Compound; Method; Remark; Result
Bi grain boundary diffusion along the Σ9 (221)[1-10] symmetric tilt boundary in fcc Cu; r2SCAN; this method missed its lab check; diffusion activation energy along [1-10], including any defect formation 1.11 eV
O migration along the Σ5 (310)[001] symmetric tilt grain boundary in fcc Rh; PBEsol; the same calculation in r2SCAN missed its lab check; "diffusion activation energy along [001], including any defect formation 0.72 eV; diffusion activation energy along [1-30], including any defect formation 0.71 eV; activation energy in the easiest direction minus the bulk value -0.77 eV; Ea,gb(min) − Ea,bulk + ΔE_seg -2.30 eV"